Calculations on a Co atom (bonded to 6 C, and to 2 Al and 2 Ru of the surface) of intact adsorbed CoCp2 on bare RuAl(110) (coverage 1.00 per nm²) with PBEsol ΔSCF on r²SCAN+rVV10 geometries (remark: not checked against measurements; partly dissociated, with a bond stretched by over 18%; at best metastable, as a reacted form is lower; less sure for a transition metal in a compound) yield a core-level Co 2p3/2 binding-energy shift (relative to Co bonded to 7 C in gaseous CoCp(CO)2, after adding the adsorbate-free surface's work function) of -2.99 eV.
With PBEsol ΔSCF on r²SCAN+rVV10 geometries, we obtain for a surface Co atom (bonded to 9 Co, and to O of the adsorbate; 0.2 Å above the adsorbate-free surface's top heavy atom) beside intact adsorbed iPrOH on bare Co(0001) slab (coverage 1.19 × 10¹⁴ cm⁻²) (remark: about the mean of a spin-split line) a Co 2p3/2 binding energy shift relative to the substrate peak of -0.14 eV.
Calculations on a surface Co atom (bonded to 7 Si, and to I of the adsorbate; 0.4 Å below the adsorbate-free surface's top heavy atom) beside intact adsorbed SiH2I2 on clean Si-Co-Si trilayer-terminated CoSi2(111) (coverage 0.91 × 10¹⁴ cm⁻²) with r²SCAN ΔSCF on r²SCAN+rVV10 geometries (remark: its lab check passed, but had no case like this; at best metastable, as a reacted form is lower) yield a Co 2p3/2 binding energy shift relative to the substrate peak of -0.34 eV, an initial-state component of the Co 2p3/2 binding energy shift with respect to the substrate line of -0.13 eV and a final-state component of the Co 2p3/2 CLS (referenced to the substrate line) of -0.21 eV.